Calculations on AlGaB2P4 (#25) with LDA (remark: doubtful) yield a near-Fermi-level density of states (DOS, window half-width ≈ 0.2 eV) of 0.330 states/eV per atom. Calculations on CaF2-type cobalt disilicide (+0.5% uniaxial strain along [111]) with GFN1-xTB (tight binding) yield a softest optical mode frequency at q = 0 (negative if unstable) of 304.7 1/cm.